Calculated properties

## OH-terminated α-cristobalite SiO2(101) bearing 4.9 single Si–OH groups per square nanometer, C atom (in C8H17CoN2; bonded to H, N and 2 C; one of 2 alike) of the adsorbed product of the step O-H* + Co(iPr-amd)2 → O-Co(iPr-amd)* + HiPr-amd (iPr-amd = N,N'-diisopropylacetamidinato), adsorbed at a surface density of 0.61 × 10¹⁴ per cm²
PBEsol ΔSCF on r²SCAN+rVV10 geometries results
remark: not checked against measurements; the product may have lower forms
C 1s chemical shift referenced to the carbon atom bonded to 4 H in the free CH4 molecule: 0.25 eV

## formation of 2 OH* from H2O* and O* on the Rh(100) facet
harmonic transition-state theory on rev-vdW-DF2 results
remark: this method missed its lab check on barriers; a lower minimum than the products' lies just after the saddle; the saddle is mainly another motion than the bond's breaking
log10 of the backward rate constant in site⁻¹ s⁻¹ at 300 °C and unit coverages: 10.1

## amorphous In-Zn oxide (In:Zn = 1:5), O atom (bonded to 2 In and 2 Zn at 2.01 to 2.21 Å), defect-free, quenched sample 4
HSE06 on r²SCAN geometries results
remark: such values missed their lab check; a learned potential made the glass
¹⁷O quadrupolar coupling constant C_Q: 2.60 MHz

## hafnium nitride (HfN) (space group Fm-3m, no. 225), chromium on the hafnium site
r2SCAN results
remark: not checked against measurements
heat of solution of chromium (references: bulk Cr and bulk Hf): 2.55 eV